Ni3Cu3Sn2 (space group R-3m), at 5 GPa by GGA-PBEsol => mean atomic volume 12.9 Å³ per atom
ordered CsAuI1.5Cl1.5 (space group Fmm2, orthorhombic), -1.2% uniaxial strain along [001] by PET-OMAD-S+D3(BJ) (machine-learned potential) => mean atomic volume 32.0 Å³ per atom
ordered Ta0.5Nb0.5Co3 (space group P4/mmm, tetragonal) by GGA-PBE => mean atomic volume 12.0 Å³ per atom
ordered SnS0.5Se0.5 (space group R-3m, rhombohedral) by PET-OMAD-S (machine-learned potential) => mean atomic volume 24.9 Å³ per atom